Calculations on CsNaS (P4/nmm) with HSE06 with spin-orbit coupling yield an excess of the least direct gap over the band gap with spin-orbit coupling in HSE06 of 0.11 eV.
With HSE06 with spin-orbit coupling, we obtain for NaIn4Br5 (Immm) an excess of the least direct gap over the band gap with spin-orbit coupling in HSE06 of 0.71 eV.